DFT results

formula & system & theory & remark & local s spin magnetization inside the PAW sphere [electrons] & p spin population ρ$_{p}$ inside the atom's PAW sphere [electrons] & l = 2 spin population in the atom's PAW augmentation sphere [electrons] \\
\hline
amorphous InGaZnO4 & Ga atom (neighbours O at 1.88, 1.92, 1.98, 2.03 and 2.04 Å; nearest metal Zn at 3.06 Å; 5.62 Å from the defect) at an O vacancy with one H 2.5 Å away (charge 0; as H on metal; the missing O was bonded to 2 In and 2 Zn; the metals nearest to the vacant site are In at 2.3 Å, Zn at 2.4 Å, Zn at 2.4 Å, In at 2.8 Å and Zn at 2.9 Å) & r2SCAN & a learned potential made the glass; it may ionize in a larger cell; this form is never the stable one in HSE06 & 0.008 & 0.003 & 0.001 \\